Computed values

Q: What does PBEsol give for In replacing Ag (In_Ag) in tetragonal AgPd2Se4 [I41/amd] (substituted fraction x = 1/4)?
A: The density of states N(E) averaged over approximately EF ± 0.4 eV is 0.512 states/eV per atom.

Task: estimate the mBEEF result for a (10-11)-oriented surface of rhombohedral Al7In6 [R-3m] (9.5-Å-thick slab).
Answer: computed energy gap 0.0 eV